Computed values

Within DFT (PBE), CsRb3Cl2Br2 (I4/mmm, tetragonal) is found to have a largest normal-mode wavenumber at the simulation cell's Brillouin-zone center of 108.4 cm⁻¹ and a mixing energy relative to Cs2ClBr and Rb2ClBr in the P4/mmm structure of 2.925 meV/atom.

Si3Ge5 (P-43m) was studied in DFT (PBEsol), where its largest normal-mode wavenumber at the simulation cell's Brillouin-zone center equals 401.9 cm⁻¹.

TlGaTeSe (Ima2, orthorhombic) was studied in DFT (PBEsol), where its largest normal-mode wavenumber at the simulation cell's Brillouin-zone center equals 249.9 cm⁻¹ and its mixing energy relative to TlGaTe2 and TlGaSe2 in the I4/mcm structure equals 12.01 meV/atom.

Within PET-OMat-S (machine-learned potential), zinc(II) selenide (ZnSe) (Fm-3m, cubic) is found to have a largest normal-mode wavenumber at the simulation cell's Brillouin-zone center of 164.3 cm⁻¹.

Cs2SnBr2ClI3 (Fmm2, orthorhombic) was studied in DFT (PBE), where its largest normal-mode wavenumber at the simulation cell's Brillouin-zone center equals 251.7 cm⁻¹ and its mixing energy relative to Cs2SnCl3I3 and Cs2SnBr3I3 in the Fmm2 structure equals 0.077 meV/atom.

Si3Ge (P-4m2, tetragonal) was studied in DFT-LDA, where its largest normal-mode wavenumber at the simulation cell's Brillouin-zone center equals 497.4 cm⁻¹ and its ΔH_mix from the Fd-3m end members Ge and Si equals 9.929 meV/atom.

K2LaScNb4O12 (I4/mmm, tetragonal) was studied in SevenNet-0 (machine-learned potential), where its largest normal-mode wavenumber at the simulation cell's Brillouin-zone center equals 759.1 cm⁻¹.

Within SevenNet-0 (machine-learned potential), Ba3SrZr2O8 (Amm2, orthorhombic) is found to have a largest normal-mode wavenumber at the simulation cell's Brillouin-zone center of 773.3 cm⁻¹ and a mixing energy relative to Sr2ZrO4 and Ba2ZrO4 in the I4/mmm structure of 8.218 meV/atom.

Within DFT (PBE), K2Al2ZrO6 (R-3m) is found to have a largest normal-mode wavenumber at the simulation cell's Brillouin-zone center of 872.8 cm⁻¹.

Cd3SeS2 (Imm2, orthorhombic) was studied in Stillinger-Weber (force field), where its largest normal-mode wavenumber at the simulation cell's Brillouin-zone center equals 373.3 cm⁻¹ and its mixing energy relative to CdSe and CdS in the F-43m structure equals 3.381 meV/atom.

Within SevenNet-0 (machine-learned potential), YInHf2O7 (C2, monoclinic) is found to have a largest normal-mode wavenumber at the simulation cell's Brillouin-zone center of 837.7 cm⁻¹.

Zn2STe (P3m1, trigonal) was studied in Stillinger-Weber (force field), where its largest normal-mode wavenumber at the simulation cell's Brillouin-zone center equals 419.0 cm⁻¹.

Within PET-OMat-S (machine-learned potential), Cs9K3In2As6 (Pm) is found to have a largest normal-mode wavenumber at the simulation cell's Brillouin-zone center of 196.4 cm⁻¹ and a mixing energy relative to Cs6InAs3 and K6InAs3 in the P21/m structure of 6.856 meV/atom.

NbW3S4Te4 (R3m, rhombohedral) was studied in PBE+D3(BJ), where its largest normal-mode wavenumber at the simulation cell's Brillouin-zone center equals 359.6 cm⁻¹.

Si7C (P-43m, cubic) was studied in PET-MAD-S 1.6 (machine-learned potential), where its largest normal-mode wavenumber at the simulation cell's Brillouin-zone center equals 596.5 cm⁻¹ and its ΔH_mix from the Fd-3m end members C and Si equals 164.4 meV/atom.

NaLiSe2 (P3m1) was studied in PET-OMat-S (machine-learned potential), where its largest normal-mode wavenumber at the simulation cell's Brillouin-zone center equals 248.0 cm⁻¹.

Si4Ge3C (P-43m, cubic) was studied in PET-MAD-S 1.6 (machine-learned potential), where its largest normal-mode wavenumber at the simulation cell's Brillouin-zone center equals 584.9 cm⁻¹ and its mixing energy relative to SiGe and SiC in the F-43m structure equals 264.3 meV/atom.

double perovskite Cs2NaScF6 was studied in DFT (PBEsol), where its largest normal-mode wavenumber at the simulation cell's Brillouin-zone center equals 480.4 cm⁻¹.

Sn2SeS (P4/mmm) was studied in PET-OMat-S (machine-learned potential), where its largest normal-mode wavenumber at the simulation cell's Brillouin-zone center equals 97.87 cm⁻¹.

Within DFT-LDA, gray arsenic is found to have a largest normal-mode wavenumber at the simulation cell's Brillouin-zone center of 251.1 cm⁻¹.

Within MACE-MPA-0 (machine-learned potential), a 2D form of Ga6TeSe2S3 is found to have a largest normal-mode wavenumber at the simulation cell's Brillouin-zone center of 291.7 cm⁻¹.

Within DFT (PBE), SrCaPb2Ti4O12 (I4/mmm) is found to have a largest normal-mode wavenumber at the simulation cell's Brillouin-zone center of 795.0 cm⁻¹.

In4Sb3As (P-43m, cubic) was studied in PET-OMat-S (machine-learned potential), where its largest normal-mode wavenumber at the simulation cell's Brillouin-zone center equals 179.3 cm⁻¹ and its mixing energy relative to InAs and InSb in the F-43m structure equals 10.79 meV/atom.

In4SbAs3 (P-43m) was studied in revPBE (remark: doubtful), where its largest normal-mode wavenumber at the simulation cell's Brillouin-zone center equals 184.3 cm⁻¹.